First-principles data

monoclinic Na$_2$AgZrO$_4$ [C2/m, #12] by r2SCAN => density ρ 5.09 g/cm3, E$_{compound}$ − E$_{competing}$ phases 74 meV/atom, E$_{coh}$ 4.83 eV per atom
Bi3O2Cl2F3 [P-1] by r2SCAN+rVV10 => density ρ 7.57 g/cm3, E$_{compound}$ − E$_{competing}$ phases 56 meV/atom, E$_{coh}$ 3.78 eV per atom
monoclinic K$_2$ZnI$_4$ [P2$_1$/m, #11] by PBE => density ρ 3.48 g/cm3, E$_{compound}$ − E$_{competing}$ phases -3 meV/atom, E$_{coh}$ 2.28 eV per atom
monoclinic NiPdP$_2$S$_2$ [P2$_1$, #4] by r2SCAN => density ρ 4.82 g/cm3, E$_{compound}$ − E$_{competing}$ phases 49 meV/atom, E$_{coh}$ 4.01 eV per atom
rhombohedral CsTaN$_2$Br$_6$ [R3m, #160] by r2SCAN+rVV10 => density ρ 4.46 g/cm3, E$_{coh}$ 3.85 eV per atom
trigonal Li$_3$CeSb$_2$ [P-3m1, #164] by r2SCAN => density ρ 4.90 g/cm3, E$_{compound}$ − E$_{competing}$ phases -32 meV/atom, E$_{coh}$ 3.30 eV per atom
tetragonal LuTh$_5$Bi$_3$ [I4/mmm, #139] by r2SCAN+rVV10 => density ρ 11.74 g/cm3, E$_{coh}$ 5.46 eV per atom, total density of states (TDOS) at E$_F$ 0.67 per eV per atom
hexagonal Zr$_3$V$_2$GaAl$_3$ [P6$_3$/mcm, #193], spin-restricted by r2SCAN => density ρ 5.56 g/cm3, E$_{coh}$ 4.78 eV per atom, total density of states (TDOS) at E$_F$ 0.941 per eV per atom
rhombohedral Al$_3$AsO$_6$ [R-3, #148] by r2SCAN+rVV10 => density ρ 4.01 g/cm3, E$_{compound}$ − E$_{competing}$ phases 17 meV/atom, E$_{coh}$ 5.98 eV per atom
half-Heusler TbPdSb by PBE => density ρ 8.87 g/cm3, E$_{compound}$ − E$_{competing}$ phases -147 meV/atom
TaCo4P2 [P42/mnm] by r2SCAN => density ρ 9.90 g/cm3, E$_{compound}$ − E$_{competing}$ phases 90 meV/atom, E$_{coh}$ 5.25 eV per atom, total density of states (TDOS) at E$_F$ 0.61 per eV per atom
rhombohedral Zr$_2$VI$_6$ [R-3m, #166] by r2SCAN+rVV10 => density ρ 5.89 g/cm3, E$_{compound}$ − E$_{competing}$ phases 37 meV/atom, E$_{coh}$ 3.80 eV per atom